r2SCAN predicts that P2 Sr1 Zn2 (Pnma) has a magnetic moment of 0.00 μB per atom.
linear response in PBEsol gives As1 S1 Th1 (P4/nmm) an electron-phonon coupling λ of 0.34.